Compound; Symmetry; System; experiment; Functional; Remark; Result
ordered Mg₀.₇₅Cd₀.₂₅Ge₂; R3̄m; -; -; HSE06; -; computed band gap E_g 0.00 eV
Be2SiGeP3Sb; P1; -; -; SCAN+rVV10; -; formation energy per atom -0.24 eV atom⁻¹
ordered Mg₀.₂₅Hg₀.₂₅Zn₀.₅Te; P4̄m2; -; -; AM05; doubtful: it includes the strain energy of another functional's geometry; formation energy per atom -0.43 eV atom⁻¹
TeSeO₆; R3̄; +2.4% uniaxial strain along [0001], other dimensions held; -; AM05; doubtful; "average high-frequency dielectric constant 6.309; n_∞ (orientational average) 2.512"
MoV₂O₈; Cmm2; -2% biaxial strain in the (001) plane; -; PBEsol; without LO-TO splitting; highest Γ-point phonon frequency 1016 cm⁻¹
alpha-PbO2-type SnO2; Pbcn; -; SnO2 (P42/mnm): refractive index = 2.09 (at 589 nm); HSE06+BSE; -; BSE refractive index at 589 nm 2.154
MgRhAgGa; F-43m; -; -; r²SCAN; -; "density 8.308 g/cm3; average nearest-neighbor distance 2.705 Å; cell length a 6.246 Å; average of the 8 shortest interatomic distances from the Ag site 2.705 Å"
ordered Ge₀.₆₂₅Si₀.₃₇₅; P4̄m2; -; -; HLE17; -; computed minimum direct band gap 1.036 eV